## fluorinated (1̄11) facet of m-HfO₂ carrying 18.3 F per square nanometre, reaction Hf(acnac)2* + 2 F* → Hf vacancy + HfF2(acnac)2(g) (acnac = 4-iminopent-2-en-2-olate) at a top Hf atom (originally bonded to already come out onto the surface, 6.3 Å from its site, and has 6 F), rebuilt surface geometry, in-plane cell area 1.31 nm²
r2SCAN+rVV10 results
remark: not checked against measurements; the surface has many rebuilt forms, and lower ones may exist; the surface is metastable, as it has a lower form
desorption energy of the volatile etch product: 4.26 eV